When monoclinic O8 P2 Sr1 V1 (space group C2/m, No. 12) is calculated with PET-OMat-S (machine-learned potential), the bulk modulus is 70 GPa.
We ran PET-OMAD-S (machine-learned potential) on TaAgInSn (space group Pmmm) and found that its bulk modulus is 113 GPa.
We ran GFN1-xTB (tight binding) on trigonal Al1 As2 B5 P4 (space group P3m1, No. 156) and found that its bulk modulus is 128 GPa.
When Mn2Al2Ge (space group P-3m1) is calculated with HSE06 hybrid DFT (remark: doubtful), the bulk modulus is 47 GPa.
We ran HISS on tetragonal Ag2 Ba1 Se4 Si1 (space group I-42m, No. 121) and found that its bulk modulus is 45 GPa.
When cubic In1 Rh1 Ru1 Ti1 (space group F-43m, No. 216) is calculated with GGA-PBEsol, the bulk modulus is 210 GPa.
We ran GGA-PBEsol on Rb2NaInICl3 (space group Pm) and found that its bulk modulus is 14 GPa.
We ran GFN1-xTB (tight binding) on tetragonal As1 Ga4 P2 Sb1 (space group P-4m2, No. 115) and found that its bulk modulus is 63 GPa.